| Formula | Space group | Case | Method | Remark | Result |
|---|---|---|---|---|---|
| CoNi3 | R-3m | - | OFR2 | doubtful: it includes the strain energy of another functional's geometry | formation energy 0.00 eV/atom |
| CdPb3Se3Te | R3m | - | DFT (PBEsol) | without LO-TO splitting | highest zone-center phonon frequency 180 cm-1 |
| B2 N1 P1 | Pmc2_1 | (001) in-plane biaxial strain of +3.6% | rSCAN | - | energy relative to the unstrained cell 40.55 meV/atom; mean in-plane stress, positive in tension 19.65 GPa |
| Al1 Cu1 Pt2 | Fm-3m | - | PET-OMAD-S (machine-learned potential) | - | energy relative to the P4/mmm structure 42.07 meV/atom |
| Al3 N1 P2 | P-4m2 | - | DFT (PBEsol) | - | shear modulus (Hill average) 58.79 GPa; Young's modulus (Hill average) 150.3 GPa; elastic constant C11 200.7 GPa; elastic constant C12 67.81 GPa; elastic constant C13 81.53 GPa |
| Al2 La1 Si2 Y1 | P-3m1 | constrained to the CaLaAl2Si2 lattice | DFT (PBEsol) | doubtful | Drude plasma energy (in the basal plane) 2.853 eV |
| Ni1 Pd1 Sn4 | P4/mmm | at a pressure of 2 GPa | HSEsol | - | volume 20.3 Å³/atom |
| Ac2 Al1 In1 Te4 | Pm | - | TM | - | mean electron effective mass 0.31 m_e |
| Ni1 W2 | I4/mcm | - | DFT (r2SCAN) | - | volume 14.0 Å³/atom |
| ordered Sc0.5Ga0.5N | Cm | +1% uniaxial deformation along [010] | DFT (r2SCAN) | - | lowest optical phonon at the zone centre (negative if imaginary) 135.7 cm⁻¹ |
| MgAg2Se4 | I41/a | - | DFT (PBEsol) | - | elastic constant C44 16.18 GPa; highest zone-centre vibration of the computed cell 248.2 cm⁻¹; Poisson's ratio (Hill average) 0.375; longitudinal speed of sound in a polycrystal 3.526 km/s; transverse speed of sound in a polycrystal 1.575 km/s; elastic Debye temperature 189.7 K |
| Pb1 Y1 | Cmcm | - | mBEEF | - | density of states within about 0.2 eV of the Fermi level 0.557 states/eV per atom; mean Fermi velocity 4.938 10⁵ m/s |